Calculated properties

With GGA-PBEsol, we obtain for Co substituting for Zn in ZnTe in P6422 (1 in 12) (remark: doubtful: the moment doesn't fit the electron count, so bands are partly filled on this k-mesh) a computed ε(lowest unoccupied) − ε(highest occupied) of 0.000 eV. With r²SCAN, we obtain for a neutral Na-on-In antisite in NaCd2InS4 in I-42m (32-atom cell, from the pure elements) a ΔEf of 3.1 eV. With GGA-PBEsol, we obtain for a neutral Te-site vacancy (next to 1 Ag and 3 Ni) in AgNi5Te8 in I-4m2 (simulation box of 28 atoms) a DOS near EF (about ±0.4 eV) of 0.592 states/eV per atom. Calculations on the (101) surface of Ti4MoIr5 in P4/mmm (8.5 Å film) with r²SCAN yield a work function of 3.9 eV. Calculations on Ga substituting for Al in AlBP2 in Pmn21 (1 in 8) with PET-OMat-S (machine-learned potential) yield a ΔE_sub of 0.3 eV. With HSE, we obtain for the (11-20) facet of O3-NaTiS2 in R-3m (10.4 Å thick) (remark: doubtful: it includes the strain energy of another functional's geometry) a surface formation energy of 0.4 J/m². With WC, we obtain for the (010) facet of BeZnS2 in Pmn21 (7.2 Å thick) (remark: doubtful: it includes the strain energy of another functional's geometry) a surface formation energy of 0.6 J/m². Calculations on the (010) surface of Hf2TiMoN2 in Amm2 (14.9 Å film) with HSE yield a DOS near EF (about ±0.2 eV) of 0.391 states/eV per atom.